optB86b-vdW on r2SCAN geometries gives migration of the platinum interstitial in trigonal divanadium nitride (space group P3̄1m, no. 162) (remark: not checked against measurements) a migration barrier (within the (001) plane) of 2.47 eV, a migration barrier (in all three dimensions) of 3.14 eV and a solution energy at the highest saddle (against bulk Pt) of 7.07 eV.
DFT (PBEsol) predicts that diffusion of the interstitial N in bulk C11b MoSi2 (remark: not checked against measurements) has a migration barrier of 0.94 eV.
RPBE on r2SCAN geometries gives vacancy-mediated manganese diffusion in cubic niobium carbide (space group Fm3̄m, no. 225) (C-site substitutional–vacancy pair, vacancy also on the C site) (remark: not checked against measurements; the ideal crystal is unstable in this method; activation energies built on it missed their lab check) a migration barrier (in all three dimensions) of 2.02 eV and a top of the highest hop in which the guest moves (above the lowest guest-vacancy pair) of 0.89 eV.
optB86b-vdW on r2SCAN geometries predicts that vacancy-mediated chromium diffusion in tetragonal Ru₂Al₃ (space group I4/mmm, no. 139) (Al-site substitutional–vacancy pair, vacancy also on the Al site) (remark: not checked against measurements; an upper bound; activation energies built on it missed their lab check) has a migration barrier (within the (001) plane) of 0.83 eV, a upper bound on the migration barrier (in all three dimensions) of 3.62 eV and a top of the highest hop in which the guest moves (above the lowest guest-vacancy pair) of 0.83 eV.
optB86b-vdW on r2SCAN geometries predicts that migration of the titanium interstitial in hexagonal niobium disilicide (space group P6₂22, no. 180) (remark: not checked against measurements) has a migration barrier (along [001]) of 0.50 eV, a migration barrier (in all three dimensions) of 0.67 eV and a solution energy at the highest saddle (against bulk Ti) of 4.18 eV.
optB86b-vdW on r2SCAN geometries predicts that vacancy-mediated potassium diffusion in cubic titanium nitride (space group Fm3̄m, no. 225) (Ti-site substitutional–vacancy pair, vacancy also on the Ti site) (remark: not checked against measurements; activation energies built on it missed their lab check) has a migration barrier (in all three dimensions) of 3.61 eV and a top of the highest hop in which the guest moves (above the lowest guest-vacancy pair) of 2.12 eV.
RPBE predicts that diffusion of the pair of substitutional Cl and a vacancy on Si sites along the Σ5 (310)[001] symmetric tilt grain boundary in fluorite NiSi2 (remark: not checked against measurements; a lower path may exist) has a migration barrier (along [001]) of 1.56 eV, a migration barrier (along [1-30]) of 2.03 eV, a migration barrier in the easiest direction minus the bulk's of 0.01 eV and a migration barrier in the easiest direction minus the bulk's, plus the segregation energy of -0.98 eV.
RPBE on r2SCAN geometries gives Be migration by the vacancy mechanism in Ti2CN (space group I41/amd) (an ordered alloy, on Ti's site, paired with a vacancy of Ti) (remark: not checked against measurements; activation energies built on it missed their lab check) a migration barrier (in all three dimensions) of 3.19 eV and a top of the highest hop in which the guest moves (above the lowest guest-vacancy pair) of 3.19 eV.
DFT (r2SCAN) predicts that vacancy-mediated copper diffusion in trigonal Ni₂Al₃ (space group P3̄m1, no. 164) (Ni-site substitutional–vacancy pair, vacancy also on the Ni site) (remark: not checked against measurements; activation energies built on it missed their lab check) has a migration barrier (within the (001) plane) of 2.87 eV, a upper bound on the migration barrier (in all three dimensions) of 2.88 eV and a top of the highest hop in which the guest moves (above the lowest guest-vacancy pair) of 2.08 eV.
DFT (r2SCAN) predicts that diffusion of the pair of substitutional Ta and a vacancy on Si sites along the (112)[1-10] symmetric tilt grain boundary in C11b WSi2 (remark: not checked against measurements) has a migration barrier (along [11-1]) of 5.23 eV.
RPBE on r2SCAN geometries gives migration of the silver interstitial in hexagonal niobium nitride (space group P6̄m2, no. 187) (remark: not checked against measurements; a lower, disordered structure isn't counted) a migration barrier (within the (001) plane) of 1.35 eV, a migration barrier (in all three dimensions) of 2.08 eV and a solution energy at the highest saddle (against bulk Ag) of 14.24 eV.
optB86b-vdW on r2SCAN geometries gives vacancy-mediated tin diffusion in hexagonal molybdenum monocarbide (space group P6̄m2, no. 187) (Mo-site substitutional–vacancy pair, vacancy also on the Mo site) (remark: not checked against measurements; activation energies built on it missed their lab check) a migration barrier (within the (001) plane) of 3.78 eV, a upper bound on the migration barrier (in all three dimensions) of 3.94 eV and a top of the highest hop in which the guest moves (above the lowest guest-vacancy pair) of 1.69 eV.
hybrid DFT (HSE06) gives diffusion of the O vacancy in bulk monoclinic ZrO2 (defect charge 0) (remark: the same calculation in r2SCAN missed its lab check; not relaxed in its magnetic state) a migration barrier of 1.73 eV.
optB86b-vdW on r2SCAN geometries predicts that vacancy-mediated beryllium diffusion in cubic Mo₃Al (space group Pm3̄n, no. 223) (from substitutional Be on the Mo sublattice plus an Mo vacancy, the most stable pair having Be on an Al site) (remark: not checked against measurements; an upper bound; activation energies built on it missed their lab check) has a migration barrier (in all three dimensions) of 2.68 eV and a top of the highest hop in which the guest moves (above the lowest guest-vacancy pair) of 2.06 eV.
optB86b-vdW on r2SCAN geometries predicts that Na migration by the interstitial mechanism in Ti3SiC2 (space group P63/mmc) (remark: not checked against measurements) has a migration barrier (within the (001) plane) of 0.17 eV, a upper bound on the migration barrier (in all three dimensions) of 6.03 eV and a solution energy at the highest saddle (against bulk Na) of 4.10 eV.
DFT (PBEsol) gives diffusion of the Nb_W-Vac_W complex in body-centered cubic tungsten (path: the lowest for long-range travel) a migration barrier of 1.70 eV.
r2SCAN+rVV10 predicts that diffusion of the interstitial H along the coincidence interface of Si-terminated CoSi2(111) with two sheets of graphene (supercell with 3:7 surface unit cells, rotation angle 10.9°, in-plane strains in graphene of 0.1% and 0.1%) (remark: the same calculation in r2SCAN missed its lab check; an idealized interface) has a migration barrier (along [-101]) of 0.65 eV, a migration barrier (along [1-21]) of 0.65 eV, a migration barrier in the easiest direction minus the bulk's of 0.43 eV and a migration barrier in the easiest direction minus the bulk's, plus the segregation energy of -1.00 eV.
DFT (r2SCAN) predicts that migration of the beryllium interstitial in hexagonal vanadium aluminum carbide (space group P6₃/mmc, no. 194) (remark: not checked against measurements) has a migration barrier (within the (001) plane) of 1.04 eV, a upper bound on the migration barrier (in all three dimensions) of 3.51 eV and a solution energy at the highest saddle (against bulk Be) of 2.95 eV.
optB86b-vdW on r2SCAN geometries gives vacancy-mediated potassium diffusion in hexagonal Ta₂AlC (space group P6₃/mmc, no. 194) (Al-site substitutional–vacancy pair, vacancy also on the Al site) (remark: not checked against measurements; activation energies built on it missed their lab check) a migration barrier (within the (001) plane) of 0.95 eV and a top of the highest hop in which the guest moves (above the lowest guest-vacancy pair) of 0.95 eV.
optB86b-vdW on r2SCAN geometries predicts that vacancy-mediated niobium diffusion in cubic IrAl (space group Pm3̄m, no. 221) (Ir-site substitutional–vacancy pair, vacancy also on the Ir site) (remark: not checked against measurements; an upper bound; activation energies built on it missed their lab check) has a migration barrier (in all three dimensions) of 4.49 eV and a top of the highest hop in which the guest moves (above the lowest guest-vacancy pair) of 3.16 eV.
optB86b-vdW on r2SCAN geometries gives vacancy-mediated lanthanum diffusion in hexagonal molybdenum phosphide (space group P6̄m2, no. 187) (Mo-site substitutional–vacancy pair, vacancy also on the Mo site) (remark: not checked against measurements; a structure wasn't relaxed in its final electronic state; a saddle isn't fully relaxed; an upper bound; activation energies built on it missed their lab check) a migration barrier (within the (001) plane) of 3.97 eV, a upper bound on the migration barrier (in all three dimensions) of 5.50 eV and a top of the highest hop in which the guest moves (above the lowest guest-vacancy pair) of 1.23 eV.
RPBE on r2SCAN geometries predicts that migration of the niobium interstitial in cubic zirconium carbide (space group Fm3̄m, no. 225) (remark: not checked against measurements) has a migration barrier (in all three dimensions) of 1.35 eV and a solution energy at the highest saddle (against bulk Nb) of 9.56 eV.
hybrid DFT (HSE06) predicts that migration of the oxygen interstitial in cubic zinc telluride (path: the lowest for long-range travel, charge -2) (remark: not checked against measurements) has a migration barrier of 1.89 eV, a migration volume (positive if pressure raises the barrier) of -13.6 Å³, a slope of the migration barrier with tensile biaxial strain in the (001) plane (minimum over orientations) of 25 meV/%, a slope of the migration barrier with tensile biaxial strain in the (001) plane (maximum over orientations) of 62 meV/%, a slope of the migration barrier with tensile strain under uniaxial stress along [110] (minimum over orientations) of -43 meV/% and a slope of the migration barrier with tensile strain under uniaxial stress along [110] (maximum over orientations) of 68 meV/%.
DFT (r2SCAN) predicts that diffusion of the pair of substitutional Cl and a vacancy on Si sites along the coincidence interface of Si-terminated CoSi2(111) with β-Si3N4(0001) (lattices matched 4:1 by surface cells, in-plane rotation 0°, Si₃N₄ lattice strained to fit by -1.2% and -1.2%) (remark: this method missed its lab check; an idealized interface; depends on the coverage, as the cell is narrow) has a migration barrier (along [-101]) of 2.55 eV, a migration barrier (along [1-21]) of 2.55 eV, a migration barrier in the easiest direction minus the bulk's of 0.61 eV and a migration barrier in the easiest direction minus the bulk's, plus the segregation energy of -0.87 eV.
DFT (r2SCAN) gives Sb migration by the interstitial mechanism in ZrSiO4 (space group I41/amd) (path: the lowest for long-range travel along one line, charge +3) (remark: not checked against measurements) a migration barrier of 1.72 eV, a migration volume (positive if pressure raises the barrier) of -2.0 Å³, a slope of the migration barrier with tensile biaxial strain in the (001) plane of 20 meV/% and a slope of the migration barrier with tensile strain under uniaxial stress along [100] of 10 meV/%.
RPBE on r2SCAN geometries gives Li migration by the interstitial mechanism in TaN (space group P-6m2) (remark: not checked against measurements) a migration barrier (in all three dimensions) of 5.30 eV and a solution energy at the highest saddle (against bulk Li) of 8.51 eV.
optB86b-vdW on r2SCAN geometries gives Cr migration by the interstitial mechanism in Nb (space group Im-3m) (remark: not checked against measurements; activation energies built on it missed their lab check) a migration barrier (in all three dimensions) of 0.12 eV.
DFT (r2SCAN) predicts that vacancy-mediated sodium diffusion in hexagonal zirconium diboride (space group P6/mmm, no. 191) (Zr-site substitutional–vacancy pair, vacancy also on the Zr site) (remark: not checked against measurements; a lower, disordered structure isn't counted; activation energies built on it missed their lab check) has a migration barrier (within the (001) plane) of 4.88 eV, a upper bound on the migration barrier (in all three dimensions) of 8.32 eV and a top of the highest hop in which the guest moves (above the lowest guest-vacancy pair) of 2.01 eV.
DFT (PBEsol) gives diffusion of the Ni vacancy along the coincidence interface of Si-terminated NiSi2(111) with N-terminated TiN(111) (lattices matched 7:12 by surface cells, in-plane rotation 10.9°, TiN lattice strained to fit by -2.8% and -2.8%) (remark: the same calculation in r2SCAN missed its lab check; an idealized interface) a migration barrier (along [-101]) of 2.31 eV, a migration barrier (along [1-21]) of 2.31 eV, a migration barrier in the easiest direction minus the bulk's of 0.17 eV and a migration barrier in the easiest direction minus the bulk's, plus the segregation energy of -1.51 eV.
DFT (PBEsol) gives diffusion of the Ta_Ni-Vac_Ni complex in fcc nickel (path: the lowest for long-range travel) a migration barrier of 1.15 eV.
DFT (r2SCAN) predicts that vacancy-mediated vanadium diffusion in cubic ScAl (space group Pm3̄m, no. 221) (Al-site substitutional–vacancy pair, vacancy also on the Al site) (remark: not checked against measurements; the whole cell distorts, so it may depend on the cell's size; an upper bound; activation energies built on it missed their lab check) has a migration barrier (in all three dimensions) of 2.91 eV and a top of the highest hop in which the guest moves (above the lowest guest-vacancy pair) of 2.12 eV.
DFT (PBEsol) predicts that diffusion of the Ni self-interstitial along the coincidence interface of NiAl(110) with Ta-terminated WC-type TaN(0001) (matched at 13:20 surface cells, rotated by 16.1°, TaN strained by 1.5% and -0.6%) (remark: the same calculation in r2SCAN missed its lab check; an idealized interface) has a migration barrier (along [001]) of 1.45 eV, a migration barrier (along [1-10]) of 1.45 eV, a migration barrier in the easiest direction minus the bulk's of 1.25 eV and a migration barrier in the easiest direction minus the bulk's, plus the segregation energy of -1.47 eV.